## Mn2SeTe in P-6m2
optB88-vdW results
remark: doubtful
density of states within about 0.2 eV of the Fermi level: 0.055 states/eV per atom

## ordered Zr0.4Ti0.6N in Immm, no. 71
LDA results
density of states within about 0.2 eV of the Fermi level: 0.372 states/eV per atom

## Cd2Si2As3I3 in Cm, no. 8
PBEsol results
remark: doubtful
density of states within about 0.2 eV of the Fermi level: 0.205 states/eV per atom

## BiCrO3 in P4mm, no. 99, 6 GPa
LDA results
remark: doubtful
density of states within about 0.2 eV of the Fermi level: 0.101 states/eV per atom
spin polarisation near the Fermi level: 79.61 %

## moncheite (PtTe2), 3 GPa
r2SCAN+rVV10 results
density of states within about 0.2 eV of the Fermi level: 0.385 states/eV per atom

## RhAl in P3m1, no. 156
LDA results
density of states within about 0.2 eV of the Fermi level: 0.709 states/eV per atom
mean Fermi velocity: 4.572 10⁵ m/s

## HfRuSi in F-43m
WC results
density of states within about 0.2 eV of the Fermi level: 1.274 states/eV per atom
mean Fermi velocity: 3.056 10⁵ m/s

## NbSnS4, two-dimensional structure
PBE results
density of states within about 0.2 eV of the Fermi level: 0.457 states/eV per atom

## ordered ReSSe0.5Te0.5 in P3m1, no. 156
LDA results
density of states within about 0.2 eV of the Fermi level: 0.672 states/eV per atom

## CaY6Ag in P-6m2, no. 187
RPBE results
density of states within about 0.2 eV of the Fermi level: 1.993 states/eV per atom

## rock-salt HfN
PBEsol results
density of states within about 0.2 eV of the Fermi level: 0.294 states/eV per atom
mean Fermi velocity: 11.17 10⁵ m/s

## TiWNi4 in C2/m, -1% biaxial strain in the (010) plane
PBE results
density of states within about 0.2 eV of the Fermi level: 0.628 states/eV per atom
energy relative to the unstrained cell: 2.325 meV/atom
mean in-plane stress, positive in tension: -2.761 GPa

## Hf2Si2PBr in P4mm, no. 99, at the lattice parameters of Hf2Si2PCl
PBE results
remark: doubtful
density of states within about 0.2 eV of the Fermi level: 0.175 states/eV per atom

## B20 MnSi in P213, -0.5% biaxial strain in the (001) plane
PBE results
density of states within about 0.2 eV of the Fermi level: 0.625 states/eV per atom
spin polarisation near the Fermi level: -45.39 %
largest spin moment on one atom: 0.997 μB
expt.: unstrained MnSi (cubic B20, P213): ordered moment 0.4 μB (for Mn, helimagnetic ordered state)

## Zr2NiP in P2_1/m, no. 11, under biaxial strain of +2.4% in the (001) plane
PBE results
density of states within about 0.2 eV of the Fermi level: 0.819 states/eV per atom
energy relative to the unstrained cell: 15.85 meV/atom
mean in-plane stress, positive in tension: 6.007 GPa

## Heusler Ru2HfSn in Fm-3m
r2SCAN results
density of states within about 0.2 eV of the Fermi level: 0.098 states/eV per atom
shear modulus (Hill average): 122.8 GPa
Young's modulus (Hill average): 310.9 GPa
elastic constant C11: 389.5 GPa
elastic constant C12: 136.7 GPa
elastic constant C44: 120.5 GPa